First-principles data

Task: estimate the ωB97M-V/SMD//B3LYP-D4 with no outer waters result for the formation of [Bi(C2H6NO)(C2H8NO)(H2O)4]³⁺ from [Bi(C2H8NO)(OH)(H2O)5]³⁺ and C2H7NO in aqueous solution with release of 2 H2O (ligand, in any protonation state: ethanolamine) (remark: this method missed its lab check; the method's mean absolute error on like measurements is 9.3 log units).
Answer: log10 of the association constant at 25 °C 8.8 and ΔrG⦵(25 °C) -50.2 kJ mol⁻¹

Q: What does LC-ωPBE-D3(BJ)/SMD//B3LYP-D4 with no outer waters give for the aqueous complexation reaction [Pb(C3H4N2)(H2O)3]2+ + C3H4N2 = [Pb(C3H4N2)2(H2O)2]2+ + H2O (ligand, in any protonation state: imidazole) (remark: the same calculation in ωB97M-V/SMD missed its lab check; the method's mean absolute error on like measurements is 10.4 log units)?
A: The log10 of the association constant at 25 °C is 2.3.

Q: What does LC-ωPBE-D3(BJ)/SMD//B3LYP-D4 with no outer waters give for aqueous F⁻ association ([Ge(H2O)4]²⁺ + F⁻ = [GeF(H2O)2]⁺ + 2 H2O) (remark: the same calculation in ωB97M-V/SMD missed its lab check; the method's mean absolute error on like measurements is 10.4 log units)?
A: The log10 of the association constant at 25 °C is 28.3.

Task: estimate the PBE0-D3(BJ)/SMD//B3LYP-D4 with 12 explicit outer waters result for [Ir(H2O)6]³⁺ + C2H3O2⁻ ⇌ [Ir(C2H3O2)(H2O)5]²⁺ + H2O in water (ligand, in any protonation state: acetate) (remark: the same calculation in ωB97M-V/SMD missed its lab check; the method's mean absolute error on like measurements is 3.3 log units).
Answer: log10 of the association constant at 25 °C 6.9

Q: What does r2SCAN-D4/SMD//B3LYP-D4 with no outer waters give for C6H4O2²⁻ coordination to aqueous [Ce(C6H4O2)(H2O)7]⁺ forming [Ce(C6H4O2)2(H2O)4]⁻ with loss of 3 H2O (ligand, in any protonation state: catecholate) (remark: the same calculation in ωB97M-V/SMD missed its lab check; the method's mean absolute error on like measurements is 10.1 log units; Ce's f orbital was held fixed, which can move it by several kJ/mol)?
A: The log10 of the association constant at 25 °C is 17.6.

Q: What does ωB97M-V/SMD//B3LYP-D4 with 12 explicit outer waters give for the formation of [Ti(C2H5O7P2)(OH)(H2O)3]⁻ and 2 H2O from aqueous [Ti(H2O)6]³⁺ and C2H4O7P2⁴⁻ (ligand, in any protonation state: 1-hydroxyethane-1,1-diphosphonate) (remark: this method missed its lab check; the method's mean absolute error on like measurements is 2.5 log units)?
A: The log10 of the association constant at 25 °C is 21.8 and the ΔrG⦵(25 °C) is -124.4 kJ mol⁻¹.

Task: estimate the DLPNO-CCSD(T)/CBS//B3LYP-D4 plus ωB97M-V/SMD solvation with no outer waters result for the aqueous complexation reaction [Rh(H2O)6]3+ + NH2OH = [Rh(NH2OH)(H2O)5]3+ + H2O (ligand, in any protonation state: hydroxylamine) (remark: the same calculation in ωB97M-V/SMD missed its lab check; the method's mean absolute error on like measurements is 9.5 log units).
Answer: log10 of the association constant at 25 °C 13.1

Q: What does ωB97M-V/SMD//B3LYP-D4 with 12 explicit outer waters plus a DLPNO-CCSD(T) correction found without them give for Ru(C2H4NO2)(H2O)4+ + C2H4NO2- = Ru(C2H4NO2)2(H2O)2 + 2 H2O (in aqueous solution) (ligand, in any protonation state: glycinate) (remark: the same calculation in ωB97M-V/SMD missed its lab check; the method's mean absolute error on like measurements is 2.3 log units)?
A: The log10 of the association constant at 25 °C is 13.0.

Q: What does r2SCAN-D4/SMD//B3LYP-D4 with no outer waters give for the aqueous equilibrium [Rh(H2O)6]³⁺ + C2H4NO2⁻ ⇌ [Rh(C2H4NO2)(H2O)4]²⁺ + 2 H2O (ligand, in any protonation state: glycinate) (remark: the same calculation in ωB97M-V/SMD missed its lab check; the method's mean absolute error on like measurements is 10.1 log units)?
A: The log10 of the association constant at 25 °C is 32.9.

Q: What does r2SCAN-D4/SMD//B3LYP-D4 with 12 explicit outer waters give for the formation of [Mo(C3H2O4)(H2O)4]⁺ from [Mo(H2O)6]³⁺ and C3H2O4²⁻ in aqueous solution with release of 2 H2O (ligand, in any protonation state: malonate) (remark: the same calculation in ωB97M-V/SMD missed its lab check; the method's mean absolute error on like measurements is 2.9 log units)?
A: The log10 of the association constant at 25 °C is 17.1.

Task: estimate the ωB97M-V/SMD//B3LYP-D4 with 12 explicit outer waters result for [Mn(H2O)6]³⁺(aq) + C5H7O2⁻(aq) ⇌ [Mn(C5H7O2)(H2O)4]²⁺(aq) + 2 H2O (ligand, in any protonation state: acetylacetonate) (remark: this method missed its lab check; the method's mean absolute error on like measurements is 2.5 log units).
Answer: log10 of the association constant at 25 °C 17.0 and ΔrG⦵(25 °C) -97.2 kJ mol⁻¹

Q: What does PBE0-D3(BJ)/SMD//B3LYP-D4 with 12 explicit outer waters give for the aqueous equilibrium [CeF2(H2O)6]²⁺ + F⁻ ⇌ [CeF3(H2O)5]⁺ + H2O (remark: the same calculation in ωB97M-V/SMD missed its lab check; the method's mean absolute error on like measurements is 3.3 log units)?
A: The log10 of the association constant at 25 °C is 5.6.

Task: estimate the ωB97M-V/C-PCM//B3LYP-D4 with no outer waters result for the aqueous complexation reaction [Fe(C3H4N2)2(H2O)4]3+ + C3H4N2 = [Fe(C3H4N2)3(H2O)3]3+ + H2O (ligand, in any protonation state: imidazole) (remark: the same calculation in ωB97M-V/SMD missed its lab check).
Answer: log10 of the association constant at 25 °C 7.6

Task: estimate the ωB97M-V/SMD//B3LYP-D4 with 12 explicit outer waters result for [V(H2O)6]³⁺ + C2H4NO2⁻ ⇌ [V(C2H5NO2)(OH)(H2O)4]²⁺ + H2O in water (ligand, in any protonation state: glycinate) (remark: this method missed its lab check; the method's mean absolute error on like measurements is 2.5 log units).
Answer: log10 of the association constant at 25 °C 8.6 and ΔrG⦵(25 °C) -48.9 kJ mol⁻¹

Q: What does LC-ωPBE-D3(BJ)/SMD//B3LYP-D4 with no outer waters give for the aqueous equilibrium [Ce(H2O)8]³⁺ + C8H4O4²⁻ ⇌ [Ce(C8H4O4)(H2O)8]⁺ (ligand, in any protonation state: phthalate) (remark: the same calculation in ωB97M-V/SMD missed its lab check; the method's mean absolute error on like measurements is 10.4 log units)?
A: The log10 of the association constant at 25 °C is 10.4.

Task: estimate the LC-ωPBE-D3(BJ)/SMD//B3LYP-D4 with no outer waters result for the reaction [Pb(C3H4N2)(H2O)4]²⁺ + C3H4N2 ⇌ [Pb(C3H4N2)2(H2O)4]²⁺ in aqueous solution (ligand, in any protonation state: pyrazole) (remark: the same calculation in ωB97M-V/SMD missed its lab check; the method's mean absolute error on like measurements is 10.4 log units).
Answer: log10 of the association constant at 25 °C -0.8